Formula, Case, Theory, Remark, Result
aqueous cleavage of the Al-O bond of Al(OH)2(H2O)-OSi(OH)3 (a cluster model of a silicate of Al) by acid hydrolysis with H3O⁺, "3 further explicit waters, etchant at 1 mol/L, hydrolysis", r²SCAN-D4/SMD//B3LYP-D4, "this method missed its lab check; the change with temperature is unreliable; the metal has fewer neighbors than in many solids, so may react far more easily than its film; the metal may hold too few waters; ωB97M-V's barriers on metals are below measured ones; forms with a further bridge, which can be much lower, were left out", lg(k/s⁻¹) per bond from Eyring theory at 80 °C and c(etchant) = 1 mol/L 7.2; lg(k/s⁻¹) per bond from Eyring theory at 160 °C and c(etchant) = 1 mol/L 7.4
the aqueous cleavage of the Si-C bond of Si(CH3)3-CH3 (a cluster model of a low-k organosilicate) by acid hydrolysis with H3O⁺, "3 further explicit waters, etchant at 1 mol/L, dissociative path", r²SCAN-D4/SMD//B3LYP-D4, "this method missed its lab check; the change with temperature is unreliable; probably too high, as the hydronium must stay beside the bond", lg(k/s⁻¹) per bond from Eyring theory at 80 °C and c(etchant) = 1 mol/L -9.9; lg(k/s⁻¹) per bond from Eyring theory at 160 °C and c(etchant) = 1 mol/L -7.2
Ga–As bond cleavage in Ga(OH)2(H2O)-AsH2 (a cluster model of GaAs) by OH⁻ in aqueous solution, "1 further explicit water, etchant at 1 mol/L, hydrolysis", ωB97M-V/C-PCM//B3LYP-D4, "this method missed its lab check; the change with temperature is unreliable; the metal has fewer neighbors than in many solids, so may react far more easily than its film; the metal may hold too few waters; with so few waters the separated reactants lie too high, so the etchant seems too reactive; ωB97M-V's barriers on metals are below measured ones", lg(k/s⁻¹) per bond from Eyring theory at 80 °C and c(etchant) = 1 mol/L 0.0
"solution-phase Ge–H scission by HF (germanium model cluster Ge(GeH3)2F–H, water as solvent)", "3 further explicit waters, etchant at 1 mol/L, associative path", r²SCAN-D4/SMD//B3LYP-D4, this method missed its lab check; the change with temperature is unreliable; ωB97M-V's barriers for Ge and SiGe are far above those from measured etch rates, lg(k/s⁻¹) per bond from Eyring theory at 80 °C and c(etchant) = 1 mol/L -3.4
the aqueous oxidation of the Si-Si bond of Si(SiH3)F2-SiH3 (a cluster model of silicon) by H2O2 with NH3, "3 further explicit waters, etchant at 1 mol/L, its parts already together, multistep oxidation", PBE0-D3(BJ)/SMD//B3LYP-D4, this method missed its lab check; the change with temperature is unreliable, "log10 k (Eyring, per bond, k in s⁻¹, 80 °C, 1 M preassociated etchant) 7.7"
"Si(GeH3)(SiH3)(OH)-H + HF (Si-H cleavage in water, SiGe cluster model)", "3 further explicit waters, etchant at 1 mol/L, associative path", LC-ωPBE-D3(BJ)/SMD//B3LYP-D4, this method missed its lab check; the change with temperature is unreliable, lg(k/s⁻¹) per bond from Eyring theory at 80 °C and c(etchant) = 1 mol/L 1.0
"aqueous reaction Si(OH)2F-NHSiH3 + F⁻ (Si–N cleavage, SiN_x cluster model)", "3 further explicit waters, etchant at 1 mol/L, associative path", PBE0-D3(BJ)/SMD//B3LYP-D4, this method missed its lab check; the change with temperature is unreliable; ωB97M-V's Si-N barriers are far below those from measured etch rates, lg(k/s⁻¹) per bond from Eyring theory at 80 °C and c(etchant) = 1 mol/L 3.1
the aqueous cleavage of the Si-O bond of SiF3-OAs(OH)2 (a cluster model of arsenic-doped oxide) by HF, "3 further explicit waters, etchant at 1 mol/L, associative path", ωB97M-V/C-PCM//B3LYP-D4, this method missed its lab check; the change with temperature is unreliable, lg(k/s⁻¹) per bond from Eyring theory at 80 °C and c(etchant) = 1 mol/L 4.3
Sc–N bond cleavage in Sc(OH)2(H2O)-NHSc(OH)2(H2O) (a cluster model of ScN) by OH⁻ in aqueous solution, "3 further explicit waters, etchant at 1 mol/L, hydrolysis", r²SCAN-D4/SMD//B3LYP-D4, "this method missed its lab check; the change with temperature is unreliable; the metal has fewer neighbors than in many solids, so may react far more easily than its film; the metal may hold too few waters; ωB97M-V's barriers on metals are below measured ones; forms with a further bridge, which can be much lower, were left out", lg(k/s⁻¹) per bond from Eyring theory at 80 °C and c(etchant) = 1 mol/L 7.7
"aqueous Ga(OH)2(H2O)-PH2 + HF reaction (Ga–P cleavage, GaP cluster model)", "3 further explicit waters, etchant at 1 mol/L, a path on which the metal first binds the new group", PBE0-D3(BJ)/SMD//B3LYP-D4, "this method missed its lab check; the change with temperature is unreliable; the metal has fewer neighbors than in many solids, so may react far more easily than its film; the metal may hold too few waters; ωB97M-V's barriers on metals are below measured ones", lg(k/s⁻¹) per bond from Eyring theory at 80 °C and c(etchant) = 1 mol/L 3.2
"aqueous cleavage of the Si-C bond of Si(OH)3-CH2Cl (a cluster model of a low-k film, as made or after a plasma) by acid hydrolysis with H3O⁺", "3 further explicit waters, etchant at 1 mol/L, direct path with no adduct", LC-ωPBE-D3(BJ)/SMD//B3LYP-D4, "this method missed its lab check; the change with temperature is unreliable; probably too high, as the hydronium must stay beside the bond", lg(k/s⁻¹) per bond from Eyring theory at 80 °C and c(etchant) = 1 mol/L -18.6; lg(k/s⁻¹) per bond from Eyring theory at 160 °C and c(etchant) = 1 mol/L -14.7
aqueous cleavage of the Si-O bond of Si(CH3)3-OSi(OH)3 (a cluster model of a silylated oxide or low-k film) by water, "3 further explicit waters, in pure water, direct path with no adduct", DLPNO-CCSD(T)/CBS//B3LYP-D4 plus ωB97M-V/SMD solvation, this method missed its lab check; the change with temperature is unreliable, log10 of the pseudo-first-order Eyring rate constant per bond in s⁻¹ at 80 °C in pure water -11.6; log10 of the pseudo-first-order Eyring rate constant per bond in s⁻¹ at 160 °C in pure water -8.6
Si–Si bond scission by OH⁻ in water for the silicon model cluster Si(SiH3)(OH)2–SiH3, "3 further explicit waters, etchant at 1 mol/L, associative path", r²SCAN-D4/SMD//B3LYP-D4, this method missed its lab check; the change with temperature is unreliable, lg(k/s⁻¹) per bond from Eyring theory at 80 °C and c(etchant) = 1 mol/L 5.2
aqueous-phase Ge–H bond breaking by F⁻ attack on a Ge(GeH3)3–H cluster representing germanium, "3 further explicit waters, etchant at 1 mol/L, direct path with no adduct", r²SCAN-D4/SMD//B3LYP-D4, this method missed its lab check; the change with temperature is unreliable; ωB97M-V's barriers for Ge and SiGe are far above those from measured etch rates, lg(k/s⁻¹) per bond from Eyring theory at 80 °C and c(etchant) = 1 mol/L -12.0
"aqueous GaCl2(H2O)-PH2 + HCl reaction (Ga–P cleavage, GaP cluster model)", "3 further explicit waters, etchant at 1 mol/L, its parts already together, a path on which the metal first binds the new group", ωB97M-V/C-PCM//B3LYP-D4, "this method missed its lab check; the change with temperature is unreliable; the metal has fewer neighbors than in many solids, so may react far more easily than its film; the metal may hold too few waters; ωB97M-V's barriers on metals are below measured ones", "log10 k (Eyring, per bond, k in s⁻¹, 80 °C, 1 M preassociated etchant) 6.2"
Si–H bond cleavage in the silicon cluster model Si(SiH3)2(OH)-H by OH⁻ in aqueous solution, "3 further explicit waters, etchant at 1 mol/L, associative path", ωB97M-V/C-PCM//B3LYP-D4, this method missed its lab check; the change with temperature is unreliable, lg(k/s⁻¹) per bond from Eyring theory at 80 °C and c(etchant) = 1 mol/L 5.3
the aqueous cleavage of the Zr-N bond of Zr(OH)3-NHZr(OH)3 (a cluster model of the oxidised surface of a nitride of Zr) by water, "3 further explicit waters, in pure water, hydrolysis", ωB97M-V/C-PCM//B3LYP-D4, "this method missed its lab check; the change with temperature is unreliable; rough, as its top isn't a saddle; the metal has fewer neighbors than in many solids, so may react far more easily than its film; the metal may hold too few waters; ωB97M-V's barriers on metals are below measured ones; forms with a further bridge, which can be much lower, were left out", log10 of the pseudo-first-order Eyring rate constant per bond in s⁻¹ at 80 °C in pure water 6.9; log10 of the pseudo-first-order Eyring rate constant per bond in s⁻¹ at 160 °C in pure water 8.2
reaction in water in which HO2⁻ retains its O–O bond while cleaving the Si–O bond of a Si(OSiH3)2F-OSiH3 cluster used to model SiO2, "3 further explicit waters, etchant at 1 mol/L, associative path", PBE0-D3(BJ)/SMD//B3LYP-D4, this method missed its lab check; the change with temperature is unreliable, lg(k/s⁻¹) per bond from Eyring theory at 80 °C and c(etchant) = 1 mol/L 3.2
Si–C bond cleavage by HF in the low-k organosilicate cluster model Si(OSiH3)2(OH)-CH3 in aqueous solution, "3 further explicit waters, etchant at 1 mol/L, associative path", r²SCAN-D4/SMD//B3LYP-D4, this method missed its lab check; the change with temperature is unreliable, lg(k/s⁻¹) per bond from Eyring theory at 80 °C and c(etchant) = 1 mol/L -11.5
aqueous cleavage of the Si-O bond of Si(OH)3-OCH3 (a cluster model of deposited SiO2) by acid hydrolysis with H3O⁺, "3 further explicit waters, etchant at 1 mol/L, associative path", LC-ωPBE-D3(BJ)/SMD//B3LYP-D4, "this method missed its lab check; the change with temperature is unreliable; probably too high, as the hydronium must stay beside the bond", lg(k/s⁻¹) per bond from Eyring theory at 80 °C and c(etchant) = 1 mol/L 0.8; lg(k/s⁻¹) per bond from Eyring theory at 160 °C and c(etchant) = 1 mol/L 1.1
bond-cleaving attack of HF on the Si–O bond of the Si cluster model SiH(SiH3)2-OH in water, "3 further explicit waters, etchant at 1 mol/L, associative path", DLPNO-CCSD(T)/CBS//B3LYP-D4 plus ωB97M-V/SMD solvation, this method missed its lab check; the change with temperature is unreliable, lg(k/s⁻¹) per bond from Eyring theory at 80 °C and c(etchant) = 1 mol/L 0.2
the aqueous cleavage of the Sn-O bond of Sn(OH)3-OSn(OH)3 (a cluster model of SnO2) by Cl⁻, "3 further explicit waters, etchant at 1 mol/L, a path on which the metal first binds the new group", r²SCAN-D4/SMD//B3LYP-D4, "this method missed its lab check; the change with temperature is unreliable; the metal has fewer neighbors than in many solids, so may react far more easily than its film; the metal may hold too few waters; ωB97M-V's barriers on metals are below measured ones; forms with a further bridge, which can be much lower, were left out", lg(k/s⁻¹) per bond from Eyring theory at 80 °C and c(etchant) = 1 mol/L 5.9
Y–O bond cleavage in Y(OH)2(H2O)-OY(OH)2(H2O) (a cluster model of Y2O3) by OH⁻ in aqueous solution, "3 further explicit waters, etchant at 1 mol/L, hydrolysis", r²SCAN-D4/SMD//B3LYP-D4, "this method missed its lab check; the change with temperature is unreliable; the metal has fewer neighbors than in many solids, so may react far more easily than its film; the metal may hold too few waters; ωB97M-V's barriers on metals are below measured ones; forms with a further bridge, which can be much lower, were left out", lg(k/s⁻¹) per bond from Eyring theory at 80 °C and c(etchant) = 1 mol/L 8.3
the aqueous cleavage of the Si-F bond of Si(OSiH3)3-F (a cluster model of fluorinated SiO2) by water (helped by HF), "3 further explicit waters, etchant at 1 mol/L, associative path", DLPNO-CCSD(T)/CBS//B3LYP-D4 plus ωB97M-V/SMD solvation, this method missed its lab check; the change with temperature is unreliable, lg(k/s⁻¹) per bond from Eyring theory at 80 °C and c(etchant) = 1 mol/L -3.6